1. C14 YOs2 (P6_3/mmc), r2SCAN structure: HSE06 + Boltzmann transport with a constant mean free path (remark: not checked against measurements) transverse ordinary magnetoresistance Δρ/ρ0 (three-axis mean, B × mean free path = 100 T·nm) 1.6 %, transverse ordinary magnetoresistance Δρ/ρ0 (three-axis mean, B × mean free path = 1000 T·nm) 47 %, relative resistivity change from orbital motion in a longitudinal magnetic field, averaged over three axes at Bℓ = 100 T nm 0.60 %, relative resistivity change from orbital motion in a longitudinal magnetic field, averaged over three axes at Bℓ = 1000 T nm 13 %
2. tungsten digermanide (Pnma), r2SCAN structure, axes b < a < c: r²SCAN + Boltzmann transport with a constant mean free path (remark: not checked against measurements) transverse ordinary magnetoresistance Δρ/ρ0 (three-axis mean, B × mean free path = 100 T·nm) 2.9 %, transverse ordinary magnetoresistance Δρ/ρ0 (three-axis mean, B × mean free path = 1000 T·nm) 86 %, relative resistivity change from orbital motion in a longitudinal magnetic field, averaged over three axes at Bℓ = 100 T nm 1.1 %, relative resistivity change from orbital motion in a longitudinal magnetic field, averaged over three axes at Bℓ = 1000 T nm 15 %